Simulation summary

| Formula | Space group | System | Functional | Remark | Result |
|---|---|---|---|---|---|
| tetragonal AgLaOTe | No. 129 | - | DFT (r2SCAN) | - | calculated density 7.23 g/cm³; E$_{hull}$ (compound itself excluded from the hull) -9 meV/atom; E$_{coh}$ 5.09 eV atom⁻¹ |
| Ca3Mg3Al4C4O4 | R-3m | - | hybrid DFT (HSE06) | - | calculated E$_{gap}$ 2.76 eV |
| monoclinic V$_4$Nb$_5$O$_{12}$ | No. 6 | - | r²SCAN+U | - | ΔE$_f$ -2.49 eV atom⁻¹ |
| trigonal TiYSbO$_6$ | No. 149 | - | DFT (r2SCAN) | - | calculated density 5.23 g/cm³; E$_{hull}$ (compound itself excluded from the hull) 20 meV/atom; E$_{coh}$ 6.00 eV atom⁻¹ |
| orthorhombic UBiBaCsO$_7$ | No. 74 | (010) facet | DFT (r2SCAN) | - | surface formation energy 0.88 J m⁻² |
| monoclinic AlMnCdF$_7$ | No. 11 | temperature: 300 | r²SCAN+U | without scattering by spins | maximum directional κ$_L$ at 300 K from the r2SCAN+U phonon Boltzmann transport equation 2.83 W m⁻¹ K⁻¹; directionally averaged isotopically pure lattice thermal conductivity κ$_{lat}$ at 300 K from the Boltzmann transport equation with r²SCAN+U 2.15 W m⁻¹ K⁻¹; lattice thermal conductivity along the a axis at 300 K from the Boltzmann transport equation with r2SCAN+U 2.06 W m⁻¹ K⁻¹; lattice thermal conductivity along the b axis at 300 K (BTE, r2SCAN+U) 2.83 W m⁻¹ K⁻¹; phonon thermal conductivity in the c direction at 300 K from the BTE with r2SCAN+U force constants 1.67 W m⁻¹ K⁻¹ |
| hexagonal K$_3$RbSi$_8$ | No. 191 | - | DFT (r2SCAN) | - | mean atomic volume 25.6 A^3/atom |
| ZrRhSb | F-43m | - | DFT (r2SCAN) | - | magnetic moment 0.00 μ_B/atom |
| tetragonal V$_3$Cu$_2$AgSr$_2$O$_{12}$ | No. 88 | - | DFT (r2SCAN) | the magnetic order is undecided | magnetic moment 0.00 μ_B/atom |
| rhombohedral BiGeTe$_3$ | No. 148 | - | DFT (r2SCAN) | - | bulk modulus K 16 GPa |
| Rb2Ag5Au5 | Pmmm | (120) surface | DFT (r2SCAN) | - | surface formation energy 0.68 J m⁻² |
| tetragonal BeZnS$_2$ | No. 122 | - | a fit to the RPA's screening (on r²SCAN's bands) | - | screening parameter 1.32 Å⁻¹ |
| Ga3Mo4Se11 | P321 | - | HSEsol | - | ΔE$_f$ -0.76 eV atom⁻¹ |
| wurtzite-stannite SnZnAg$_2$S$_4$ | - | - | r²SCAN+rVV10 | - | r2SCAN Boltzmann-transport lattice thermal conductivity κ$_l$ along the best-conducting direction at 300 K 1.87 W m⁻¹ K⁻¹ |
| monoclinic Ir$_2$HfB$_2$ | No. 9 | - | DFT (r2SCAN) | - | ΔE$_f$ -0.76 eV atom⁻¹ |
| MoO(SO4) | P-1 | - | Boltzmann equation in the hybrid HSE06 | - | coherence (tunnelling) conductivity normalised to total κ$_L$ at 300 K (HSE06 + BTE) 8.98 %; mean relative phonon linewidth at 300 K (HSE06) 3.9 % |
| orthorhombic Be$_4$GeSi | No. 65 | gap: HSE06, wavelength: 365, period: 100, width: 30, height: 150 | r²SCAN, with independent particles | - | film RI at 365 nm 3.88; Im(ñ) of the film at 365 nm 4.02 |
| rhombohedral SnInCo$_4$Mn$_2$ | No. 166 | (11-20) facet | DFT (r2SCAN) | - | surface formation energy 1.66 J m⁻² |
| tetragonal WHfTe | No. 129 | - | r²SCAN+rVV10 | - | calculated density 12.53 g/cm³; E$_{hull}$ (compound itself excluded from the hull) 238 meV/atom; E$_{coh}$ 6.19 eV atom⁻¹; DOS at E$_F$ 0.26 per eV per atom |
| trigonal LuTe$_2$ | No. 164 | - | rev-vdW-DF2 | - | calculated E$_{gap}$ 0.00 eV |
| Heusler InPt$_2$Sc | - | - | DFT (r2SCAN) | - | shear modulus 27.6 GPa; modulus of elasticity 78.2 GPa |
| tetragonal Be$_2$GeSiP$_4$ | No. 82 | - | evGW0 from r²SCAN | - | minimum vertical QP gap in eigenvalue-only self-consistent GW with fixed W (evGW0) 2.21 eV |
| rhombohedral SbAsTe$_2$Se | No. 160 | (11-20) facet | r²SCAN+rVV10 | - | surface formation energy 0.47 J m⁻² |
| CoCu6Ga3 | P4/mmm | - | DFT (r2SCAN) | - | calculated density 8.90 g/cm³; E$_{hull}$ (compound itself excluded from the hull) 59 meV/atom; E$_{coh}$ 3.72 eV atom⁻¹; DOS at E$_F$ 0.27 per eV per atom |